Computed values

| Compound | Symmetry | Functional | Calculated VBM–CBM gap [eV] | measured |
|---|---|---|---|---|
| ScNb3B8 | No. 191 | r²SCAN | 0.00 | - |
| Cs2SrF4 | I4/mmm | HSE | 7.68 | - |
| Na2Ba2OTe2 | No. 139 | HSE | 2.51 | - |
| Pt2HfGa | No. 63 | r²SCAN | 0.00 | - |
| CeCuAs2 | No. 129 | GGA-PBE | 0.00 | - |
| Rb6As2Te7 | P-1 | HSE | 0.89 | - |
| RbTl3Te4 | No. 5 | HSE | 0.36 | - |
| Ba2MgF6 | No. 164 | HSE | 9.57 | - |
| LaPd3S4 | No. 223 | HSE | 0.00 | - |
| TaSiCl8 | Pm | HSE | 2.24 | - |
| Zn2SnGeN4 | No. 31 | HSE | 1.94 | - |
| Bi2MnS4 | P-1 | GGA-PBE | 0.85 | - |
| BaCaI3 | No. 36 | r2SCAN+rVV10 | 0.78 | - |
| BaPb2I3Cl3 | No. 174 | HSE06+D3 | 4.05 | - |
| B1 AlN | - | HSE | 6.08 | AlN (wurtzite, P63mc): band gap = 6.2 eV (300 K, direct) |
| PbZnIn2Se4 | No. 23 | r2SCAN+rVV10 | 0.00 | - |